Computed values

According to r2SCAN on r2SCAN+rVV10 geometries, a surface Hf atom (bonded to 6 O, and to N of the adsorbate; 3.1 Å below the adsorbate-free surface's top heavy atom; one of 2 alike) beside intact adsorbed NH on amorphous HfO2 with 6.7 OH per nm² (coverage 0.84 per nm²) (remark: one small patch, and a learned potential made the glass; a bond of the surface opens) has a ground-state Bader charge of Hf of 2.61 e, a net Bader charge of the core-ionized hafnium atom, core-hole charge included of 2.73 e and a difference between the highest and lowest initial-state Hf 4f7/2 shifts of like atoms of 0.19 eV.